compound	space group	measured	theory	remark	energy of formation [eV/atom]
FeSi2	Cmce	formation enthalpy = -18.6 kcal/mol (298 K)	optPBE-vdW	doubtful: it includes the strain energy of another functional's geometry	-0.32
triclinic YBi5Sc2O12	P1, triclinic	-	SevenNet-0 (machine-learned potential)	-	-2.10
Ti6ZnAs2	P-62m	-	MACE-MPA-0 (machine-learned potential)	-	-0.57
monoclinic W2ReMo2S6Se4	Cm, monoclinic	-	rev-vdW-DF2	-	-0.73
orthorhombic YSc3BiTe3	Amm2, orthorhombic	-	LDA	-	-1.17
monoclinic Pb3GeSi4C4Sn4	C2, monoclinic	-	r2SCAN	-	0.55
TlInAl2Po4	I422	-	PBEsol	-	-0.20
monoclinic AgPdAuSn4	P2/m, monoclinic	-	PET-MAD-S 1.6 (machine-learned potential)	-	-0.14
rhombohedral Zr3ON	R3c, rhombohedral	-	BLYP	doubtful: it includes the strain energy of another functional's geometry	-1.89
Ru2Co5Ni3	P3m1	-	r2SCAN	doubtful	0.11
two-layer pseudowollastonite (calcium metasilicate)	-	formation enthalpy = -377.4 kcal/mol (α (pseudowollastonite), 298 K)	r²SCAN+rVV10	-	-3.30
SrBi2HfSO5	P1	-	BEEF-vdW	doubtful: it includes the strain energy of another functional's geometry	-2.11
orthorhombic Ba2Si3Ge	Imm2, orthorhombic	-	PBEsol	-	-0.42
monoclinic Co3NiGe8	C2, monoclinic	-	PET-OMat-S (machine-learned potential)	-	-0.16
tetragonal Y4SbP2Bi	P4/mmm, tetragonal	-	r2SCAN	-	-1.45
hexagonal TaRu3	P63/mmc, hexagonal	-	MACE-MPA-0 (machine-learned potential)	-	-0.20
cubic B4As3P	P-43m, cubic	-	PBEsol	-	-0.12
Cu3Mo2O9	P-1	-	HSE06	doubtful: it includes the strain energy of another functional's geometry	-1.42
trigonal NdAlGe2	P-3m1, trigonal	-	PBEsol	-	-0.56
monoclinic Y4Ni3PdSi2	Cm, monoclinic	-	PET-OMat-S (machine-learned potential)	-	-0.71
rhombohedral NbW3Al2N6	R3, rhombohedral	-	r2SCAN	-	-0.67
orthorhombic V6Ir3Rh	Amm2, orthorhombic	-	MACE-MPA-0 (machine-learned potential)	-	-0.30
cubic CsLi3Nb4S12	Im-3, cubic	-	PBEsol	-	-0.97
monoclinic MgY2HfO6	P21/c, monoclinic	-	PBEsol	-	-3.43